Simulation summary

* BaAl2ZrO6 (R32): DFT-r2SCAN (remark: doubtful: two programs disagree under PBEsol) me* 1.87 m₀
* tialite (Al2TiO5), under uniaxial strain of +2% in the [001] direction, other dimensions fixed: TASK me* 2.48 m₀
* C4H3N3 (Pc): DFT (LDA) (remark: doubtful) me* 3.47 m₀
* C14H8Se2 (P21/c): mBEEF me* 2.26 m₀
* Zn4P6N12S (I-43m), under uniaxial strain of -4.5% in the [111] direction, other dimensions fixed: DFT-HSE06 (remark: doubtful: the result may have an error that comes from the set-up or the analysis) me* 0.69 m₀
* BeTe (F-43m), uniaxially strained by -2.4% along [110]: WC me* 0.35 m₀
* Pb2Zn5S7 (R3m): DFT-HSE06 me* 1.04 m₀
* SrCu2O2 (I41/amd), (001) in-plane biaxial strain of +2%, no out-of-plane cell relaxation: DFT-PBEsol (remark: doubtful: the result may have an error that comes from the set-up or the analysis) me* 0.61 m₀